{"compound": "non-crystalline InGaZnO4", "system": "11 O atoms (those within 4 Å of the defect) at an O vacancy (charge +2; the missing O was bonded to 3 In and 1 Zn; nearest metals In at 2.2 Å, Zn at 2.3 Å, In at 2.4 Å, In at 2.6 Å and Ga at 3.1 Å)", "method": "r²SCAN", "remark": "not checked against measurements; a learned potential made the glass; without the cell's charged background, about 0.2 eV higher per unit of positive charge", "mean O 1s binding energy shift in the initial-state approximation, relative to the same atoms without the defect [eV]": 0.44}